Calculations on a freestanding ZrO2 membrane with (101) faces and 5 cation layers, derived from the tetragonal P42/nmc polymorph (indexed on a 3.6 × 3.6 × 5.2 Å cell, with 4 H2O taken up on each face per 45 Å² cell) with r2SCAN+rVV10 (remark: the same calculation in HSE06 missed its lab check; sensitive to the arrangement of H; the k-mesh can miss a band edge) yield a bulk-referenced ionization potential (average of the two surfaces) of 5.87 eV.
With one-shot HSE06 on r2SCAN+rVV10 orbitals and geometries, we obtain for an unsupported 6-cation-layer HfO2 (100) slab cleaved from the centrosymmetric orthorhombic Pbcn phase (indexed on a 4.9 × 5.7 × 5.2 Å cell, at +3% biaxial strain, bare) (remark: not checked against measurements; the k-mesh can miss a band edge) an ionisation energy (mean of both faces) of 8.62 eV, a χ (mean of both faces) of 2.69 eV and a calculated energy band gap (counting any surface states) of 5.93 eV.
Calculations on a freestanding (011)-oriented Hf0.5Zr0.5O2 thin film 6 cation layers thick, cut from the ferroelectric orthorhombic Pca2_1 phase (polar axis c, Hf and Zr in alternate planes, bare) with HSE06 on r2SCAN+rVV10 geometries (remark: this method missed its lab check; it may have no barrier to the lower form; only metastable; the k-mesh can miss a band edge) yield an ionisation energy I from bulk Ev at the surface with positive bound charge of 7.24 eV and an IE from the bulk valence band edge (P⁻ face) of 7.99 eV.